Within HSE06, Mo2ZrN (space group Cmmm) (remark: without LO-TO splitting) is found to have a highest zone-center phonon frequency of 578 cm⁻¹.

the Ti-Co-Ag compound Ti2Co2Ag (space group #71) was studied in EAM (force field) (remark: doubtful: it relaxed to a cell whose proportions differ from the given one's by over 8%; without LO-TO splitting), where its highest zone-center phonon frequency equals 334 cm⁻¹.